Computed values

Within r2SCAN, clinopyroxene ZnSiO3 [C2/c] is found to have an electronic dielectric permittivity ε_el (r2SCAN meta-GGA) of 3.05. monoclinic La2MgGeO6 [P2_1/c, #14] (temperature: 300) was studied in r2SCAN, where its lattice contribution to the c-axis thermal conductivity at 300 K from Boltzmann transport theory at the r2SCAN level equals 2.79 W/(m·K).